Q: What does LDA give for LaNiGaGe (No. 63)?
A: The density is 7.67 g/cm³ and the states at Fermi level is 0.54 per eV per atom.

Q: What does r2SCAN give for Si: the Si(001) surface with 1 P and 1 H added, structure 26a364?
A: The energy from the start is -1.65 eV.